When O2 adsorbed on the Rh (211) facet is calculated with r2SCAN+rVV10//rev-vdW-DF2 (remark: the same calculation in rev-vdW-DF2 missed its lab check; some starts fell apart, so it may be short-lived; the slab's lower magnetic state isn't used), the adsorption energy ΔE_ads (exothermic negative) is -2.15 eV and the ΔE_form (ref. H2O(g) and H2(g)) is 2.82 eV. We ran RPBE-D3//r2SCAN+rVV10 on OH precursor or reactant on an unpassivated monoclinic ZrO2(-111) surface (molecular adsorption, coverage 0.75 nm⁻²) (remark: not checked against measurements) and found that its adsorbate binding energy Eb (more negative = stronger binding) is -1.55 eV. We ran rev-vdW-DF2//r2SCAN+rVV10 on HF on clean Si0.5Ge0.5(100)-p(2×2) with buckled dimers (molecular adsorption, coverage 0.82 nm⁻²) (remark: the same calculation in r2SCAN+rVV10 missed its lab check; one random arrangement of the alloy) and found that its adsorbate binding energy Eb (more negative = stronger binding) is -0.27 eV. When NO on clean α-Al2O3(0001) (molecular adsorption, coverage 0.73 nm⁻²) is calculated with rev-vdW-DF2//r2SCAN+rVV10 (remark: not checked against measurements), the adsorbate binding energy Eb (more negative = stronger binding) is -0.62 eV. We ran r2SCAN+rVV10 on SiHMe3 adsorbed on amorphous Si3N4 with 4.3 NH2 and 4.3 NH per nm² (coverage 0.86 per nm², intact) (remark: not checked against measurements; one small patch, and a learned potential made the glass; the surface is metastable, as it has a lower form; at best metastable, as a reacted form is lower in r2SCAN+rVV10) and found that its adsorbate binding energy Eb (more negative = stronger binding) is -0.46 eV. We ran vdW-DF2 on HfCp2Cl2 adsorbed on bare Ru(0001) (molecular adsorption, coverage 0.99 nm⁻²) (remark: the same calculation in r2SCAN+rVV10 missed its lab check; at best metastable, as a reacted form is lower in r2SCAN+rVV10) and found that its adsorbate binding energy Eb (more negative = stronger binding) is -0.64 eV. We ran RPBE-D3//r2SCAN+rVV10 on HCl on the clean SrO-terminated tetragonal SrTiO3(001) surface (molecular adsorption, coverage 0.83 nm⁻²) (remark: not checked against measurements; the real surface's reconstruction is left out; at best metastable, as a reacted form is lower in r2SCAN+rVV10) and found that its adsorbate binding energy Eb (more negative = stronger binding) is -0.22 eV. When Ti(OMe)4 adsorbed on hydroxylated monoclinic HfO2(-111), with 2.3 terminal OH and 2.3 bridging OH per nm² (coverage 0.76 per nm², intact) is calculated with RPBE-D3//r2SCAN+rVV10 (remark: not checked against measurements; counts from the monomer, though the vapour can be largely dimers; a bond of the surface opens), the adsorbate binding energy Eb (more negative = stronger binding) is -2.78 eV. We ran RPA@PBEsol//r2SCAN+rVV10 on ZrCl4 adsorbed on bare Si(100), with buckled dimers (p(2×2)) (coverage 0.85 per nm², intact) (remark: not checked against measurements; partly dissociated, with a bond stretched by over 18%; at best metastable, as a reacted form is lower in r2SCAN+rVV10) and found that its adsorbate binding energy Eb (more negative = stronger binding) is -1.64 eV. We ran rev-vdW-DF2//r2SCAN+rVV10 on SiHMe3 adsorbed on bare Ge(100), with buckled dimers (p(2×2)) (molecular adsorption, coverage 0.78 nm⁻²) (remark: the same calculation in r2SCAN+rVV10 missed its lab check) and found that its adsorbate binding energy Eb (more negative = stronger binding) is -0.62 eV. We ran rev-vdW-DF2//r2SCAN+rVV10 on NH3 adsorbed on α-cristobalite SiO2(101) with 4.9 OCH3 per nm² (coverage 0.61 per nm², intact) (remark: not checked against measurements; distant slab atoms move, so it may depend on the cell's size; at best metastable, as a reacted form is lower in r2SCAN+rVV10) and found that its adsorbate binding energy Eb (more negative = stronger binding) is -0.25 eV. When HfCp2Cl2 adsorbed on 4H-SiC(0001), with one OH on each top Si atom (molecular adsorption, coverage 1.02 nm⁻²) is calculated with HSE06-D3//r2SCAN+rVV10 (remark: not checked against measurements; an idealized termination), the adsorbate binding energy Eb (more negative = stronger binding) is -0.77 eV. We ran vdW-DF2 on RuCp2 adsorbed on Mo(110), with half a layer of O in threefold hollows (2×1) (molecular adsorption, coverage 0.89 nm⁻²) (remark: not checked against measurements) and found that its adsorbate binding energy Eb (more negative = stronger binding) is -0.58 eV. When OH adsorbed on bare Pt(111) (coverage 0.94 per nm², intact) is calculated with rev-vdW-DF2 (remark: the same calculation in r2SCAN+rVV10 missed its lab check), the adsorbate binding energy Eb (more negative = stronger binding) is -2.41 eV. We ran rev-vdW-DF2//r2SCAN+rVV10 on HfCp2Me2 adsorbed on diamond(100)-(2×1), with one H on each dimer atom (coverage 0.99 per nm², intact) (remark: not checked against measurements) and found that its adsorbate binding energy Eb (more negative = stronger binding) is -0.52 eV. We ran RPBE//rev-vdW-DF2 on N2 on the Mo/Si-terminated (110) surface of tetragonal MoSi2 (remark: the same calculation in rev-vdW-DF2 missed its lab check) and found that its adsorption energy ΔE_ads (exothermic negative) is -0.56 eV and its ΔE_form (ref. NH3(g) and H2(g)) is 1.05 eV. When RuO4 on the (0001) face of hydroxylated hexagonal La2O3 with 10.0 OH/nm² (molecular adsorption, coverage 0.83 nm⁻²) is calculated with ωB97M-V//r2SCAN+rVV10 (remark: not checked against measurements; its spin isn't that in which it was relaxed; one of several forms of this termination; the surface is metastable, as it has a lower form), the adsorbate binding energy Eb (more negative = stronger binding) is -1.57 eV. When Ga(NMe2)3 adsorbed on hydroxylated wurtzite ZnO(10-10), with 3.0 terminal OH, 3.0 bridging OH and 3.0 H2O per nm² (coverage 0.75 per nm², intact) is calculated with ωB97M-V//r2SCAN+rVV10 (remark: not checked against measurements; counts from the monomer, though the vapour can be largely dimers; at best metastable, as a reacted form is lower in r2SCAN+rVV10; a bond of the surface opens), the adsorbate binding energy Eb (more negative = stronger binding) is -1.59 eV. We ran r2SCAN+rVV10//rev-vdW-DF2 on Cu(Me-amd) adsorbed on Al-terminated θ-CuAl2(001) (Me-amd: N,N'-dimethylacetamidinate) (remark: the same calculation in rev-vdW-DF2 missed its lab check; some starts fell apart, so it may be short-lived) and found that its adsorption energy ΔE_ads (exothermic negative) is -4.83 eV and its formation energy (reference phases: Cu(s), CH4(g), NH3(g), H2(g)) is 3.68 eV. We ran RPBE//rev-vdW-DF2 on AlCl3 adsorbed on Al-terminated RuAl(100) precovered with 3.1 (Cp) per nm² (A = 1.61 nm²) (remark: the same calculation in rev-vdW-DF2 missed its lab check on clean surfaces; an adsorbed state may be short-lived) and found that its adsorption energy ΔE_ads (exothermic negative) is -0.47 eV. When SiH3N(C(CH3)(NCH3))(CH3)(ads) on Ni2Si(100) with Ni surface termination (δ phase, axis convention b < a < c) is calculated with RPBE//rev-vdW-DF2 (remark: the same calculation in rev-vdW-DF2 missed its lab check; some starts fell apart, so it may be short-lived), the adsorption energy ΔE_ads (exothermic negative) is -1.46 eV and the E_f (vs. CH4(g), NH3(g), SiH4(g), H2(g)) is 3.81 eV. When trimethyl(pyrrolidino)silane adsorbed on amorphous Si2N2O with 1.7 NH2, 3.4 OH and 3.4 NH per nm² (coverage 0.85 per nm², intact) is calculated with HSE06-D3//r2SCAN+rVV10 (remark: not checked against measurements; one small patch, and a learned potential made the glass; the surface is metastable, as it has a lower form), the adsorbate binding energy Eb (more negative = stronger binding) is -1.00 eV. We ran ωB97M-V//r2SCAN+rVV10 on HCl on anatase TiO2(101) with a fluorinated surface of 5.2 terminal F and 5.2 bridging F per nm² (molecular adsorption, coverage 0.86 nm⁻²) (remark: not checked against measurements) and found that its adsorbate binding energy Eb (more negative = stronger binding) is -0.20 eV. When the Si(CH3)3(N(C(CH3)(NCH3))(CH3)) adsorbate on a Co(0001) slab is calculated with RPBE//rev-vdW-DF2 (remark: the same calculation in rev-vdW-DF2 missed its lab check), the adsorption energy ΔE_ads (exothermic negative) is 1.11 eV and the E_f (vs. CH4(g), NH3(g), SiH4(g), H2(g)) is 7.52 eV. When Ti(N(CH3)2)4 adsorbed on Si-terminated TiSi(210) (axes b < c < a) is calculated with RPBE//rev-vdW-DF2 (remark: the same calculation in rev-vdW-DF2 missed its lab check; some starts fell apart, so it may be short-lived), the adsorption energy ΔE_ads (exothermic negative) is 0.63 eV and the formation energy (reference phases: Ti(s), CH4(g), NH3(g), H2(g)) is 8.36 eV. When N2O adsorbed on bare Ti(0001) (coverage 0.84 per nm², intact) is calculated with rev-vdW-DF2 (remark: the same calculation in r2SCAN+rVV10 missed its lab check; the program warned about an electronic state; at best metastable, as a reacted form is lower in r2SCAN+rVV10), the adsorbate binding energy Eb (more negative = stronger binding) is -4.80 eV. When Al(EtCp) adsorbed on Al/Ni-terminated NiAl(110) is calculated with RPBE//rev-vdW-DF2 (remark: the same calculation in rev-vdW-DF2 missed its lab check), the adsorption energy ΔE_ads (exothermic negative) is -1.66 eV and the energy of formation from Al(s), CH4(g) and H2(g) is 7.04 eV. When clean TiN(100) with adsorbed O2 (molecular adsorption, coverage 0.86 nm⁻²) is calculated with r2SCAN+rVV10 (remark: this method missed its lab check), the adsorbate binding energy Eb (more negative = stronger binding) is -3.21 eV. We ran RPBE-D3//r2SCAN+rVV10 on H2O adsorbed on fluorinated rutile GeO2(110), with 5.6 terminal F and 5.6 bridging F per nm² (coverage 0.93 per nm², intact) (remark: not checked against measurements; depends on the slab's thickness) and found that its adsorbate binding energy Eb (more negative = stronger binding) is -0.25 eV.